LAK ΔSCF on r2SCAN geometries predicts that a Ti atom (bonded to 5 N at 2.00 to 2.15 Å and 1 C at 2.15 Å; bonded to the added C; in the electrode's outer plane) at C on O's site (in the electrode's outer plane) in a stack of TiN(001)/a-HfO2/TiN(001) MIM structure with 5.2 added oxygen atoms per nm² (remark: atoms' shifts narrowly missed their lab check; one small model of the interface; the stack has a lower, rebuilt form; includes a wider rearrangement of the stack; atoms move off their sites) has a ΔBE (Ti 2p, same atom, with defect minus without) of -0.42 eV.
HSE06 ΔSCF on r2SCAN geometries gives a tin-on-titanium substitution in anatase titania (I41/amd) (charge 0, atom: Ti with 6 O at 1.90 to 2.01 Å, 3.8 Å from the defect) (remark: such values missed their lab check, which had only other elements) a Ti 2p binding energy shift with respect to the pristine bulk of -0.04 eV.